DFT results

| Crystal | Space group | Case | Functional | Remark | Result |
|---|---|---|---|---|---|
| Si(nPr)(OMe)3 adsorbed on hydroxylated monoclinic HfO2(-111), with 2.3 terminal OH and 2.3 bridging OH per nm² | - | 0.76 intact molecules per nm² | ωB97M-V//r²SCAN+rVV10 | not checked against measurements | adsorption energy (negative if bound) -2.39 eV |
| amorphous InGaZnO4 with a low mass density of 5.53 g cm⁻³ | - | O atom (bonded to 2 In, 1 Ga and 2 Zn; to 1 In, 1 Ga and 2 Zn without the defect; 2.51 Å from the defect) at an O vacancy holding one H (charge -1; as H on metal; the missing O was bonded to 3 In and 1 Ga; nearest metals Ga at 2.0 Å, In at 2.2 Å, In at 2.3 Å, In at 2.7 Å and In at 3.0 Å) | HSE06 on r²SCAN geometries | such values missed their lab check; a learned potential made the glass; metals trap two of the electrons, and in HSE06 such forms are almost never as stable as charge +1 | ¹⁷O quadrupolar coupling constant C_Q -0.95 MHz |
| α-cristobalite SiO2(101) with 4.9 single silanols per nm² | - | Nb atom (bonded to 5 O, and to O of the surface) of intact adsorbed Nb(OEt)5, coverage 0.61 per nm² | r²SCAN ΔSCF on r²SCAN+rVV10 geometries | its lab check passed, but had no case like this; its calibration, in a metal, may not carry over; less sure for a transition metal in a compound | Nb 3d5/2 XPS peak position on a binding-energy scale zeroed at the adsorbate-free surface's vacuum level and calibrated with one measured line 212.15 eV |
| H_i defect in amorphous In-Ga oxide, cation ratio In:Ga = 1:2 | - | sample-averaged | HISS | a learned potential made the glass; the activation energy is too high, to judge by measurements | percolation threshold energy for long-range hopping above the most stable site, charge state +1 1.53 eV |
| gas-phase dissociation Re(O)Me → ReMe + O | - | - | CCSD(T)//ωB97X-D3(BJ) | not checked against measurements; some of this molecule's thresholds have a large triples correction; includes a large, rough spin-orbit shift | ΔE_diss(0 K) 6.44 eV |
| 4H-SiC(0001) with a monolayer of H (one on each outermost Si atom) | - | etch step (*C)3SiH + OH(g) → (*C)3Si• + H2O(g) (OH• taking H), simulation cell of 0.98 nm² | r²SCAN+rVV10 | on the hexagonally stacked one of this polytype's two terraces | ZPE correction to the reaction energy (separated reactants → separated products) 0.11 eV |
| P42/mnm SnO2 containing 5.7×10²⁰ Mo atoms/cm³ in place of 2.08% of the Sn atoms | - | neutral dopants on a regular lattice, r2SCAN cell of the dopant-free crystal, SOC off | LAK on r²SCAN geometries | not checked against measurements | mean energy of the lowest minority-spin Mo d level in the conduction band (above the valence band edge) 4.04 eV; bottom of the lowest minority-spin Mo d level in the conduction band (above the valence band edge) 3.94 eV; top of the lowest minority-spin Mo d level in the conduction band (above the valence band edge) 4.17 eV; filling of the lowest minority-spin Mo d level in the conduction band 0.0 %; share on Mo of the lowest minority-spin Mo d level in the conduction band 74 % |
| Sc3PbC | Pm-3m | r2SCAN structure | GGA-PBEsol | - | average carrier speed at the Fermi level 3.40 ×10⁵ m/s |
| gas-phase reaction Cu(dmap)2 + HF → CuF(dmap) + Hdmap | - | dmap: 1-dimethylamino-2-propoxo | r²SCAN-D4//PBE0-D3(BJ) | not checked against measurements | ΔH_rxn at 298 K 50.5 kJ/mol |
| wurtzite Al0.67Sc0.33N containing 4.17 at.% gadolinium relative to total cations | - | zero stress, one Al30Sc16Gd2N48 special quasirandom structure (SQS) | r²SCAN+rVV10 | - | effective coordination number of Al 4.0; mean interatomic distance from Al to its bonded neighbors 1.911 Å; effective coordination number of Sc 4.0; mean interatomic distance from Sc to its bonded neighbors 2.080 Å; effective coordination number of Gd 4.1; mean interatomic distance from Gd to its bonded neighbors 2.244 Å |
| slab model of the monoclinic ZrO2 (110) surface (P21/c, free-standing, 8 cation layers) | - | H2O uptake: 4 per 39 Å² per face | PBEsol on r²SCAN+rVV10 geometries | not checked against measurements; some molecules are loosely bound and turn easily; sensitive to the arrangement of H | magnitude of the vacuum-level step across the film 0.00 eV |
| Si36O75H6 model of amorphous SiO2 with a 1:6 OH-to-Si ratio | - | one triplet O2 molecule | transition-state theory on r²SCAN+rVV10 | not checked against measurements; the glass is a bond-switching model; the search can miss sites where the gas takes an electron or reacts; uncertain by an order of magnitude or more; a real film may be far more permeable | log10 P (P in mol m⁻¹ s⁻¹ Pa⁻¹, dilute gas, 25 °C, median of 5 cells) -26.8; log10 P (P in mol m⁻¹ s⁻¹ Pa⁻¹, dilute gas, 200 °C, median of 5 cells) -22.3; log10 P (P in mol m⁻¹ s⁻¹ Pa⁻¹, dilute gas, 400 °C, median of 5 cells) -19.9 |
| amorphous mixed oxide of indium, gallium and zinc in the atomic proportions 1:3:2 | - | O atom (bonded to 1 In, 1 Ga and 1 Zn; 3.76 Å from the defect) at an O vacancy holding one H (charge +1; as H on metal; the missing O was bonded to 2 In, 1 Ga and 1 Zn; nearest metals In at 2.1 Å, In at 2.2 Å, Ga at 2.2 Å, Zn at 2.6 Å and Zn at 3.6 Å) | r²SCAN | such values missed their lab check; a learned potential made the glass | ¹⁷O quadrupolar coupling constant C_Q 5.26 MHz; electric field gradient asymmetry parameter 0.29 |
| CH3CC* → CH3C* + C* on Ru(0001) | - | - | harmonic transition-state theory on rev-vdW-DF2 | this method missed its lab check on barriers | log10 of the forward rate constant in s⁻¹ at 200 °C 3.1; log10 of the forward rate constant in s⁻¹ at 300 °C 4.8; log10 of the forward rate constant in s⁻¹ at 400 °C 6.0; lg(k_rev/s⁻¹) at 300 °C, site-normalised, unit coverages 1.4 |
| p(2×2) asymmetric-dimer structure of clean Si(100) | - | SiCl4 adsorbed, 10 Pa gas pressure, 1.18 nm² cell | transition-state theory on r²SCAN+rVV10 | - | log10 of the equilibrium site occupancy (fraction of sites) by the intact molecule at 250 °C, neglecting reactions -8.4 |
| SiMe3(NMe2) adsorbed on amorphous Si3N4 with 4.3 NH2 and 4.3 NH per nm² | - | 0.86 intact molecules per nm² | r²SCAN+rVV10 | one small patch, and a learned potential made the glass; the surface is metastable, as it has a lower form | adsorption-induced deformation energy of the surface 0.07 eV; adsorbate distortion energy 0.02 eV; interaction energy (E_int) of the distorted fragments, adsorbate and surface -0.80 eV; non-local dispersion part of the adsorption energy -0.42 eV |